Simulation summary

SevenNet-l3i5 (machine-learned potential) run on ZrNi2Si2 (100) (I4/mmm, tetragonal), 5.6 Å thick film finished: specific surface energy = 1.8 J m-2
vdW-DF2 run on BaWFeP2 (100) (I-4m2, tetragonal), 3.8 Å thick film finished: conduction band minimum below the vacuum level = 4.4 eV